Within r2SCAN on r2SCAN+rVV10 geometries, reacted Zr(NEtMe)4 (turned into C12H34N4Zr (with H2 from the slab, on O)) on α-cristobalite SiO2(101) surface with 4.9 single silanol groups per nm² (surface concentration Γ = 0.61 nm⁻²) (remark: other products may be lower) is found to have an adsorbate-induced VL shift vs. the surface before adsorption of -1.43 eV.